Calculated properties

FrTcF8 (P4/nmm) by r2SCAN shifted to the HSE06 gap + SOC → n(0) 1.78, electronic contribution to the dielectric constant 3.16, index of refraction at 589 nm 1.84, optical anisotropy Δn in the long-wavelength limit 0.035, birefringence value (Δn) at λ = 589 nm 0.024, energy at which direct absorption first reaches 1 per micrometre 2.96 eV
FeTaTe3 (P21/m) by r2SCAN+rVV10 shifted to the HSE06 gap → n(0) 5.43, electronic contribution to the dielectric constant 29.4, index of refraction at 589 nm 3.41, optical anisotropy Δn in the long-wavelength limit 3.305, birefringence value (Δn) at λ = 589 nm 1.268, energy at which direct absorption first reaches 1 per micrometre 0.47 eV